| Crystal | System | Method | Shortest bond from adsorbate Rh to surface Rh [Å] | Shortest bond from adsorbate C to surface Rh [Å] | Shortest bond from adsorbate H to surface Rh [Å] | Longest Rh-C bond length within the adsorbate [Å] | Longest C-C bond length within the adsorbate [Å] |
|---|---|---|---|---|---|---|---|
| Rh(CH2CHCH2)3 adsorbed on Rh(211) precovered with 11.2 H per nm² | 1.78 nm² cell | rev-vdW-DF2 | 2.61 | 2.15 | 2.00 | 2.18 | 1.48 |